DFT results

Compound; Space group; System; Theory; Remark; Result
elementary step Ni(PF₃)* → Ni* + PF₃* on the Al-terminated NiAl(100) slab; -; -; rev-vdW-DF2; this method puts whole depositions too far uphill; energy change of the surface reaction, each species adsorbed on its own -0.52 eV
MgO; Fm-3m; Ti on Mg's site next to a vacancy of O, in its lowest form at each charge; HSE06; "the supercell may bias an open shell's anisotropy; not checked against measurements"; "algebraically smallest eigenvalue of Pij, the elastic dipole tensor, in the -1 charge state with EF at the valence-band edge (positive if the crystal expands) 5.0 eV; P2 (principal elastic dipole components ordered P1 ≤ P2 ≤ P3, positive = expansive), q = -1, EF = E_VBM 10.4 eV; maximum eigenvalue of the elastic dipole tensor Pij for q = -1 and EF = E_VBM (positive = expansive) 10.4 eV"
V_O in a-In-Ga-Zn-O (In:Ga:Zn = 5:1:6); -; 162-atom supercell, sample 3; DD-PBE0 + transition-state theory with r²SCAN prefactors; "a learned potential made the glass; not checked against measurements; corrected for the glass's own relaxation"; log₁₀ Dq (cm² s⁻¹), q = +2, at 100 °C -22.9
amorphous oxide of Ga and Zn in the atomic ratio 1:2; -; "Zn atom (with a share of the trapped electrons; neighbours O at 1.94, 2.00 and 2.21 Å; nearest metal Zn at 2.48 Å; 2.31 Å from the defect) at interstitial H (charge -1; as a hydroxyl; nearest metals Zn at 2.3 Å, Zn at 2.4 Å, Zn at 2.6 Å, Zn at 2.7 Å and Ga at 3.0 Å)"; LAK on r²SCAN geometries; "such values missed their lab check; a learned potential made the glass; metals trap two of the electrons, and in HSE06 such forms are almost never as stable as charge +1; includes a lasting rearrangement of the glass"; "nuclear quadrupole coupling constant C_Q of ⁶⁷Zn 24.4 MHz; quadrupolar asymmetry 0.53"
amorphous oxide of Ga and Zn in the atomic ratio 1:1; -; "O atom (bonded to 1 Ga and 2 Zn; 3.52 Å from the defect) at an O vacancy (charge 0; the missing O was bonded to 1 Ga and 3 Zn; nearest metals Zn at 1.6 Å, Ga at 1.6 Å, Zn at 1.8 Å, Ga at 3.0 Å and Zn at 3.0 Å)"; r²SCAN; "such values missed their lab check; a learned potential made the glass"; "C_Q (e²qQ/h) of ¹⁷O 4.75 MHz; quadrupolar asymmetry 0.21"
oxygen vacancy near the interface of silicon (001) with HfSiO₄; -; 0.4 Å into the amorphous HfSiO4 from interface 1, the upper (001) face of Si against HfSiO4, total charge 0, reaction: the O vacancy + H2 → 2 H on its cations; HISS + transition-state theory with a kT/h prefactor; "one path at one site in one model; not checked against measurements"; "log10 kf (kf in s⁻¹, ZPE-corrected) at 125 °C 1.7; log10 kf (kf in s⁻¹, ZPE-corrected) at 400 °C 6.5; log10(k_rev/s⁻¹) with zero-point energy correction at 125 °C -1.6; log10(k_rev/s⁻¹) with zero-point energy correction at 400 °C 4.5"
amorphous oxide of Ga and Zn in the atomic ratio 5:1; -; "Zn atom (bonded to 4 O; 3.28 Å from the defect) at an O vacancy holding one H (charge +1; as H on metal; the missing O was bonded to 3 Ga; nearest metals Ga at 1.6 Å, Ga at 2.0 Å, Ga at 3.0 Å, Ga at 3.1 Å and Zn at 3.3 Å)"; r²SCAN; "such values missed their lab check; a learned potential made the glass; includes a lasting rearrangement of the glass; the sign means little, as η is near 1"; "nuclear quadrupole coupling constant C_Q of ⁶⁷Zn 33.6 MHz; quadrupolar asymmetry 0.97"
hydroxylated α-cristobalite SiO₂(101) (single silanols, 4.9 OH/nm²); -; "reaction O-SiH(NMe2)2* + OH → O-SiH(NMe2)(NMeCH2)* + H2O (hydrogen abstraction by a radical; following O-H* + SiH(NMe2)3 → O-SiH(NMe2)2* + HNMe2; the grafted Si is bonded to one O of the surface), in-plane supercell area of 1.63 nm²"; HSE06-D3(BJ)//r²SCAN+rVV10; -; "theoretical pre-reaction bandgap of the thin slab with surface states included 5.27 eV; E_HOMO (slab, vs. vacuum, before reaction) -6.13 eV; energy of the slab's lowest unoccupied state relative to the vacuum level before reaction -0.86 eV; theoretical band gap of the thin slab after the reaction step (surface states included, any gas-phase product removed) 2.98 eV; highest occupied level of the slab relative to the vacuum level after the reaction and removal of any gaseous product -4.12 eV; lowest unoccupied energy level of the product slab with respect to vacuum, without any gaseous by-product -1.14 eV"